Computed values

hydroxylated α-cristobalite SiO2(101) (single silanols, 4.9 OH/nm²), reaction O-Si(SiCl3)Cl2* + OH → O-Si(SiCl3)Cl(OH)* + Cl (ligand's substitution by a radical; following O-H* + Si2Cl6 → O-Si(SiCl3)Cl2* + HCl; the grafted Si is bonded to one O of the surface; SiCl3 = trichlorosilyl), lateral cell size 1.63 nm² / HSE06-D3(BJ)//r2SCAN+rVV10 (remark: not checked against measurements) / initial-state adsorption energy ΔE_ads (negative if energetically favourable) -0.12 eV / ΔE from infinitely separated reactants to infinitely separated products -0.71 eV / reaction energy ΔE at the best site sampled, with reactants and products at infinite separation -0.93 eV / reaction energy from isolated reactants to adsorbed products (before desorption) -0.92 eV / E_des of the gas-phase product 0.21 eV
bare Ge(100) showing the p(2×2) buckled-dimer structure, reaction Ti(OiPr)4 → Ti(OiPr)3* + OiPr* (dissociative adsorption), lateral cell area of 1.28 nm² / r2SCAN+rVV10 (remark: not checked against measurements) / binding energy before reaction (negative if bound) -1.86 eV / reaction energy relative to the separated reactants -1.74 eV / reaction energy at the most stable site found, from separated reactants to product -2.11 eV